First-principles data

Calculations on the gas-phase dissociation ZnMe(Me-amd) → Zn(Me-amd) + CH3 (Me-amd: N,N'-dimethylacetamidinato) with r2SCAN-D4//ωB97X-D3(BJ) (remark: not checked against measurements) yield a ΔE_diss(0 K) of 2.92 eV.